r²SCAN gives a (001)-oriented tetragonal Ti2CrPt surface (#123) (outermost layer a half-occupied layer of Pt, subsurface Ti) a workfunction of 4.2 eV.
r²SCAN gives the (211) surface of BaMg4Sn2 (P42/mnm) (ending in Mg over MgSn) a workfunction of 3.5 eV.
r2SCAN+rVV10 predicts that a (10-11)-oriented rhombohedral Bi3In3S8 surface (#166) (outermost layer In, subsurface 4 S) has a workfunction of 5.0 eV.
r²SCAN predicts that the (0001) surface of Nb2RhAl3 (P63/mmc) (ending in 3 Al over Nb) has a workfunction of 4.4 eV.